First-principles data

Formula & Symmetry & System & Method & Remark & Mean electron effective mass [electron masses] \\
\hline
orthorhombic ordered Ge0.125Si0.875 & Pmm2 & +1.5% [100]/[010] shear strain & GGA-PBEsol & doubtful: the k-points may have missed a band edge, or a crossing of bands & 0.35 \\
rhombohedral LiLa2FeO6 & R-3 & (0001) biaxial strain, ε = +2.4% & r²SCAN & - & 1.61 \\
Na3MnCPO7 & P21/m & +2% uniaxial strain along [001] & GGA-PBEsol & - & 0.53 \\
antifluorite K2Te & - & - & LDA & - & 0.28 \\